Simulation summary

According to DFT (r2SCAN), interstitial oxygen near the interface between amorphous HfO2 and the underlying amorphous SiO2 (4.0 Å into the amorphous SiO2 from interface 1, bonded to 2 O at charge +2, bonded to 3 Hf at charge -2) (remark: one site in one model; the defect moves or rebonds away from this site; not converged with the cell's size; its depth differs with its charge; the same calculation in HSE06 missed its lab check) has an E(0/-2) − EV, with EV of amorphous HfO2 of 0.67 eV.

According to HSE06 ΔSCF on r²SCAN+rVV10 geometries, a C atom (bonded to H and 2 C, and to La of the surface) of intact adsorbed hexafluoroacetylacetone (enol) on bare hexagonal La2O3(0001) (coverage 0.83 per nm²) (remark: not checked against measurements; a little less sure, as it converged slowly) has a ΔBE(C 1s) vs. C bonded to H and 2 C in Hhfac(g) of -2.81 eV.

At the binary-encounter-Bethe (BEB) theory on G0W0 levels//ωB97X-D3(BJ) level, gaseous CoI3 (name: cobalt triiodide) (remark: not checked against measurements) shows a total electron-impact ionization cross section at 10 eV of 0.154 Å², a total electron-impact ionization cross section at 12 eV of 2.17 Å², a total electron-impact ionization cross section at 15 eV of 5.83 Å², a total electron-impact ionization cross section at 20 eV of 10.4 Å², a total electron-impact ionization cross section at 30 eV of 15.9 Å² and a total electron-impact ionization cross section at 50 eV of 19.1 Å².

According to RPBE//rev-vdW-DF2, CH3CH2OH* dissociation to CH3CHOH* + H* on O/Mo(110) with 10.7 O atoms/nm² (1.12 nm² cell) (remark: not checked against measurements; the layer rearranges into a lower form than its reference; the layer has a lower arrangement that the search missed) has a reaction energy with each species adsorbed separately of 0.42 eV.

According to hybrid DFT (HSE06), the aluminum-yttrium pair (Al_{Hf}–Y_{Hf}) in HfO2 (No. 29) (charge -1, spin 1/2, about C1 symmetry, nucleus: Y with 7 O at 2.13 to 2.56 Å, part of the defect, 2.56 Å from the atom with the most spin) (remark: this charge is never the stable one; the electron may be partly the host's own) has an atomic spin population (Voronoi partitioning) of 0.002 electrons, a p-orbital spin population in the atom's PAW sphere of 0.003 electrons and a f component of the site's PAW-sphere spin magnetisation of 0.001 electrons.

According to r²SCAN+rVV10 on r²SCAN geometries, an Cr atom inserted into amorphous Si3N4 (charge 0, mean over cells) (remark: not checked against measurements; a learned potential made the glass; the guest binds to a flaw of the glass in some cells; the glass settles at the lowest site, which raises the barrier; a lower path may be missing) has an Em (10 Å, from lowest-energy site) of 3.90 eV.

At the DD-r²SCAN level, a zinc vacancy (V_{Zn}) in cubic ZnTe (net spin 0 μB at charge 0 and 1 μB at charge -1) (remark: the spin is unsure) shows a trap level Et − Ev (0/1-) of 0.24 eV and a trap depth Ec − Et (0/1-) of 2.26 eV.

According to DD-RSH-CAM, K on Ga's site in CuAu-ordered GaAlAs2 (P-4m2) (an ordered alloy) (remark: a charge may not be stable) has a zero-phonon line for hole capture in charge state -2 of 1.01 eV.

At the hybrid DFT (HSE06) level, the vacancy-vacancy pair (V_{Se}–V_{Zn}) in zincblende ZnSe (in its lowest form at each charge) (remark: not checked against measurements) shows an algebraically smallest eigenvalue of Pij, the elastic dipole tensor, in the -2 charge state with EF at the valence-band edge (positive if the crystal expands) of -17.1 eV, an intermediate principal value of the elastic dipole tensor (positive = expansive) for charge state -2, Fermi level at the VBM of -17.1 eV and a largest elastic dipole eigenvalue at charge -2, Fermi energy at the valence-band maximum (positive if the lattice expands) of -9.9 eV.

At the DD-RSH-CAM level, an arsenic substitutional on tellurium (As_{Te}) in BiSbTe3 (No. 10) (an ordered alloy, on the 2n site with 1 Sb + 2 Bi neighbours at a mean 3.04 Å) shows a nearest-neighbor As-Sb distance (charge state -1) of 2.74 Å and an As off-site displacement, q = -1 of 0.05 Å.

According to HSE06 ΔSCF on r²SCAN+rVV10 geometries, a surface Cu atom (bonded to O, and to N of the adsorbate; 0.4 Å below the adsorbate-free surface's top heavy atom) beside reacted SiH3(NiPr2) (split into C6H16NSi (on Cu and O) and H (on Cu)) on bare Cu2O (111) substrate (coverage 0.81 per nm²) (remark: its lab check passed, but had no case like this; another termination may be more stable; the surface is metastable, as it has a lower form; includes a rearrangement of the slab; other products may be lower; less sure for a transition metal in a compound) has a Cu 2p3/2 relative binding energy (substrate line set to zero) of 0.55 eV.

According to DFT (r2SCAN), a Ga atom (bonded to 5 O; 3.82 Å from the defect) at an O vacancy (charge 0; the missing O was bonded to 2 In and 1 Ga; nearest metals Ga at 1.6 Å, In at 2.0 Å, In at 2.6 Å, In at 3.1 Å and In at 3.4 Å) in amorphous In-Ga oxide (In:Ga = 2:1) (remark: such values missed their lab check; a learned potential made the glass) has a ⁷¹Ga quadrupolar coupling constant C_Q of -9.7 MHz and a ηQ of 0.65.